Calculated properties

At the SG4 level, SnSiGe2 (P3m1) (+4.5% uniaxial strain along [1-100]) shows an energy relative to the unstrained cell of 14.59 meV/atom and a uniaxial stress, positive in tension of 4.101 GPa.
According to r²SCAN, ordered Mg₀.₂Cd₀.₈O (No. 82) (-2.25% uniaxial strain along [001], other dimensions held) has an energy relative to the unstrained cell of 3.054 meV/atom and a uniaxial stress, positive in tension of -2.863 GPa.
According to MACE-MPA-0 (machine-learned potential), wurtzite InP (P63mc) (+1% uniaxial strain along [1-100]) has an energy relative to the unstrained cell of 0.608 meV/atom and a uniaxial stress, positive in tension of 0.732 GPa.
At the GFN1-xTB (tight binding) level, SiC (No. 136) (-3% uniaxial strain along [100], other dimensions held) shows an energy relative to the unstrained cell of 11.72 meV/atom and a uniaxial stress, positive in tension of -10.64 GPa.
At the LDA level, ordered ZnSn₀.₅Ge₀.₅P₂ (No. 82) (+1.2% shear strain between [100] and [001]) shows an energy relative to the unstrained cell of 0.585 meV/atom and a shear stress of 0.766 GPa.
According to GGA-PBEsol, Ag₂AlAsS₄ (No. 1) (+2.4% biaxial strain in the (001) plane) has an energy relative to the unstrained cell of 3.493 meV/atom and a mean in-plane stress, positive in tension of 1.069 GPa.
At the BEEF-vdW level, WMo2STe3Se2 (Cm) (+1.5% biaxial strain in the (001) plane) shows an energy relative to the unstrained cell of 5.164 meV/atom and a mean in-plane stress, positive in tension of 2.265 GPa.
At the optPBE-vdW level, ordered Sn₀.₇₅Ge₀.₂₅S₀.₅Se₁.₅ (No. 156) (+2.4% uniaxial strain along [1-100]) shows an energy relative to the unstrained cell of 3.723 meV/atom and a uniaxial stress, positive in tension of 1.929 GPa.